Computed values

bare Cu(111) substrate, ordered monolayer of the sulfonic acid C6H6O3S (R-SO3H → RSO3* + ½ H2, R = phenyl)
functional: rev-vdW-DF2
remark: not checked against measurements; a small difference, which magnifies errors
reaction energy per added molecule (on going from 3.64 to 4.55 per nm², negative if favourable): -1.8 eV
reaction energy per added molecule (on going from 4.55 to 5.21 per nm², negative if favourable): 2.9 eV